formula & symmetry & method & average DOS within approximately ±0.2 eV of the Fermi level [states/eV per atom] \\
\hline
Pt$_5$Cu intermetallic & P4/mmm & LDA & 1.578 \\